Task: estimate the HSE06 result for the boron–boron complex (BN–BN) in hexagonal boron nitride (experimental lattice parameters, q = -1, S = 1/2, approximately Cs symmetry).
Answer: net spin magnetization summed over all B sites 0.88 electrons and net spin magnetization summed over all N sites 0.12 electrons